DFT results

single Pt adatom on a pseudomorphic Cu monolayer on Pt(111) by r2SCAN+rVV10 (remark: the program warned about an electronic state; the added element's arrangement is assumed) -> energy change on exchange with a surface atom -0.384 eV
amorphous In-Ga-Zn-O (In:Ga:Zn = 2:1:1), O atom (bonded to 2 In, 1 Ga and 1 Zn; 3.27 Å from the defect) at interstitial H (charge -1; as H on metal; nearest metals In at 1.8 Å, In at 2.7 Å, Zn at 2.8 Å, Zn at 2.9 Å and Zn at 3.5 Å) by DFT-r2SCAN (remark: such values missed their lab check; a learned potential made the glass; usually not the lowest form at this charge) -> ¹⁷O quadrupolar coupling constant C_Q 1.29 MHz, asymmetry parameter η of the electric field gradient tensor 0.24
wurtzite ZnO, nearest-neighbor Mg_Zn–Si_Zn pair, charge +2, Cs symmetry, local vibrational mode: the 3rd highest of 9 found about its light atoms by DFT-r2SCAN (remark: further local modes may be missing) -> mode kinetic energy fraction on the defect Si 0.44, normalized kinetic energy distribution (KED) weight in the mode for a neighboring O atom 1.67 Å away from the defect's Si 0.34, normalized kinetic energy distribution (KED) weight in the mode for a neighboring O atom 1.66 Å away from the defect's Si 0.17, angle of the mode eigenvector to the crystallographic c axis at the defect's silicon atom 20 °
zinc-blende GaP (space group F-43m), nearest-neighbor Zn_Ga–H_i pair, charge -1, spin 1/2, about Cs symmetry, nucleus: Zn with 4 P at 2.33 to 2.42 Å and 1 H at 2.44 Å, part of the defect, 3.89 Å from the atom with the most spin by DFT-HSE06 (remark: this charge is never the stable one; the isotropic part lacks core polarization) -> isotropic hyperfine coupling constant of ⁶⁷Zn 36.4 MHz, axial hyperfine parameter b(⁶⁷Zn) (where A∥ = a + 2b) 2.12 MHz